Calculated properties

According to DD-r²SCAN + one-dimensional multiphonon theory with HSE06 coupling, interstitial Ag (Ag_i) in α-Al2O3 (total magnetization (μB): 1 for q = 0, 0 for q = -1, metastable minimum for q = 0) (remark: one charge is never the lowest (negative U); such values missed their lab check badly, and real capture can be far faster) has a direct multiphonon-emission cross section for conduction-band electron capture at 300 K, q = 0 of 9.6e-15 cm².